Simulation summary

At the r²SCAN level, the (10$\bar{1}$) surface of Hf$_{5}$ScN$_{6}$ in C2/m shows a specific surface energy of 1.7 J m⁻².
According to r²SCAN, the (01-15) surface of delafossite AgInO2 in R-3m has a specific surface energy of 1.0 J m⁻².